First-principles data

With GGA-PBE, we obtain for monoclinic Ge₆SnSi [Pm, monoclinic] (remark: doubtful: it includes the strain energy of another functional's geometry) an energy of mixing from Ge3Si and Ge3Sn in the Pmn21 structure of 22.77 meV/atom.